First-principles data

Cu2Pt (No. 227) | r2SCAN meta-GGA | λe-ph 0.208 | mean free path of electrons at room temperature 21.18 nm
ordered PbHf0.5Zr0.5O3 (No. 146) | r2SCAN meta-GGA | ΔHf -2.70 eV atom⁻¹